First-principles data

Y2Co2Al (space group Immm); DFT-r2SCAN; zz component of the Y electric-field-gradient tensor in its principal axis system 8.06 ×10²¹ V/m²; quadrupole asymmetry parameter for yttrium 0.88; zz component of the Co electric-field-gradient tensor in its principal axis system -3.72 ×10²¹ V/m²; quadrupole asymmetry parameter for cobalt 0.42; Co quadrupolar coupling magnitude 37.8 MHz; highest Co NQR frequency 7.94 MHz